r2SCAN meta-GGA predicts that a bcc W bicrystal with B at its Σ3 (110) twist boundary (1 solute atom per 0.85 nm²) (remark: this method missed its lab check) has a solute binding energy at the most stable site relative to an interstitial site in bulk W, negative if bound of -1.66 eV.